Computed values

Task: estimate the r²SCAN result for NiP3 in Im-3, cubic.
Answer: λ at the reflectance dip 740 nm and reflectance at the dip 40 %

Task: estimate the r²SCAN result for Sr2PtAu3Sn4 in P-4m2.
Answer: λ at the reflectance dip 430 nm and reflectance at the dip 44 %

Task: estimate the r²SCAN result for ScCuZn in Amm2.
Answer: λ at the reflectance dip 410 nm and reflectance at the dip 39 %

Q: What does r²SCAN give for OsAl in Pm-3m?
A: The λ at the reflectance dip is 480 nm and the reflectance at the dip is 12 %.